Simulation summary

compound & symmetry & functional & average interband ε₂ between 800 and 2500 nm \\
\hline
Zn3CrHf4 & No. 123 & r²SCAN & 28 \\
GaIr2Zr2 & No. 15 & r²SCAN & 39 \\
InCoLa2 & No. 123 & r²SCAN & 28 \\
InPdTi2 & No. 123 & r²SCAN & 32 \\
B2 ScPt & Pm-3m & r²SCAN & 5.8 \\
BaAu10Sn & Pmmm & r²SCAN & 41 \\
TiPt8Cu2 & C2/m & r²SCAN & 72 \\
CrTaSi4 & No. 12 & r²SCAN & 15 \\
GaRh2LaGe & No. 107 & r²SCAN & 27 \\
Y8Te4SeS3 & No. 166 & r2SCAN+rVV10 & 25 \\
WRh4Ir2 & C2/m & r²SCAN & 103 \\
Ga9Pt2Y3 & No. 71 & r²SCAN & 31 \\
SrPdAg4 & F-43m & r²SCAN & 37 \\
BaNiSi2 & R-3m & r²SCAN & 15 \\
V2CSe2 & R-3m & r2SCAN+rVV10 & 20 \\
BiIn2Sc5 & No. 140 & r²SCAN & 30 \\